DFT results

clean Ge(001)-2×1, reaction PH3(g) → PH2* + H* (dissociative adsorption; PH2 goes to the Ga atom and H to the Ge atom) at the two atoms of one dimer (bare Ge and bare Ga), 2.56 nm² cell | RPBE//r2SCAN+rVV10 (remark: not checked against measurements; the adsorbed state is at another site) | E$_{ads}$ before reaction (negative = bound) -0.41 eV
CpH adsorbed on bare Ir(111), undissociated, 0.98 molecules/nm² | vdW-DF2 | shortest C-Ir bond length between adsorbate and surface 2.19 Å
LiLuSn in P6$_{3}$mc, relaxed using the r2SCAN functional | r2SCAN + spin-orbit coupling + Boltzmann transport with a constant mean free path (remark: the same calculation in r2SCAN missed its lab check; a component's sign depends on the scattering that is assumed) | ordinary R$_{H}$ (B ∥ a, B → 0, 295 K) -1.08 ×10⁻¹⁰ m³/C | weak-field ordinary Hall constant at 295 K for a c-axis field (positive if hole-like) 3.00 ×10⁻¹⁰ m³/C | ordinary R$_{H}$ at 295 K (low-field limit, directional average, negative if electron-like) 0.281 ×10⁻¹⁰ m³/C
amorphous Ga-Zn oxide (Ga:Zn = 1:2), Ga atom (with a share of the trapped electrons; neighbours O at 1.89, 1.94 and 1.97 Å; nearest metal Zn at 2.36 Å; 2.51 Å from the defect) at interstitial H (charge -1; as a hydroxyl; nearest metals Ga at 2.3 Å, Ga at 2.5 Å, Ga at 2.6 Å, Zn at 3.1 Å and Zn at 3.1 Å) | r2SCAN (remark: not checked against measurements; a learned potential made the glass; metals trap two of the electrons, and in HSE06 such forms are almost never as stable as charge +1; without the cell's charged background, about 0.2 eV higher per unit of positive charge; with the core hole its sign may differ) | initial-state gallium 1s core-electron binding energy minus its mean value in the film without defects -0.44 eV | initial-state gallium 1s core-electron binding energy minus that of the same atom without the defect -0.70 eV